First-principles data

Crystal  Symmetry  Case  Functional  Result
PbBi2SnO6  R3  -  r2SCAN  frequency of the lowest Γ-point optical mode (negative values denote imaginary frequencies) 69.99 cm^-1; ⟨ε_∞⟩ 5.993; directionally averaged long-wavelength refractive index 2.448; refractive index difference n_e − n_o -0.080
Bi2OS2  P4/nmm  +1.5% equibiaxial strain in (110)  HSE06+D3  frequency of the lowest Γ-point optical mode (negative values denote imaginary frequencies) -84.48 cm^-1
Cu2BeSiS3Se  Cm  -  r2SCAN  frequency of the lowest Γ-point optical mode (negative values denote imaginary frequencies) 101.7 cm^-1; ⟨ε_∞⟩ 6.882; directionally averaged long-wavelength refractive index 2.623
Ni2AuAg  Fm-3m  on the lattice of Ni2AuSn  MACE-MPA-0 (machine-learned potential)  frequency of the lowest Γ-point optical mode (negative values denote imaginary frequencies) 108.7 cm^-1
Ba2InAuAs2  P-6m2  -  SevenNet-0 (machine-learned potential)  frequency of the lowest Γ-point optical mode (negative values denote imaginary frequencies) -64.88 cm^-1
AlBN2  Pmc21  -1.2% biaxial strain in the (100) plane  r2SCAN  frequency of the lowest Γ-point optical mode (negative values denote imaginary frequencies) 265.8 cm^-1; direction-averaged lattice contribution to the thermal conductivity at 300 K 59.29 W/m-K; κ_l,avg (300 K, no isotope scattering) 60.23 W/m-K
In5AlAs3Bi3  P3m1  -  PET-MAD-S 1.6 (machine-learned potential)  frequency of the lowest Γ-point optical mode (negative values denote imaginary frequencies) 21.95 cm^-1
TaV4Mo3  P4/mmm  -  PET-OMat-S (machine-learned potential)  frequency of the lowest Γ-point optical mode (negative values denote imaginary frequencies) 110.7 cm^-1